Simulation summary

Crystal, Symmetry, Case, Theory, Thermoelectric power at 900 K and a carrier density of 1e+18 cm⁻³ [μV/K], Thermoelectric power at 900 K and a carrier density of 1e+19 cm⁻³ [μV/K], Thermoelectric power at 900 K and a carrier density of 1e+20 cm⁻³ [μV/K], Thermoelectric power at 900 K and a carrier density of 1e+21 cm⁻³ [μV/K]
ZnInAlF₆, Imma, conduction-band electrons, r2SCAN + SOC, -747, -549, -351, -158